With PET-MAD, on structures that it relaxed and DFT didn't, we obtain for a (001) slab of ScZrNi₂Sn₂ (P4̄m2, No. 115) (remark: on the Ni side of (001), nearest to Ni) a dissociative adsorption energy of CH₄ with fragments on neighboring sites, relaxed and evaluated with a machine-learned potential of -0.52 eV.
With PET-MAD, on structures that it relaxed and DFT didn't, we obtain for a (110) slab of ThIrGe₂ (Cmcm, No. 63) (remark: on (110), nearest to Ge and Th) a dissociative adsorption energy of CH₄ with fragments on neighboring sites, relaxed and evaluated with a machine-learned potential of -0.13 eV.